Compound & Case & Method & Remark & d(Al–O) of the new bond in the product [Å] \\
\hline
amorphous SiO$_{2}$ with 4.1 OH/nm² & reaction O-H* + AlCl3 → O-AlCl2* + HCl, 1.45 nm² cell & r2SCAN+rVV10 & one patch of a glass that a learned potential made; the slab has a lower form & 1.74 \\
amorphous Al$_{2}$O$_{3}$ with 7.2 OH/nm² & reaction OH* + nPrCOOH → C4H7O2* + H2O (nPrCOOH = butanoic acid), 1.11 nm² cell & r2SCAN+rVV10 & one patch of a glass that a learned potential made; other bonds change too; the slab has a lower form & 1.81 \\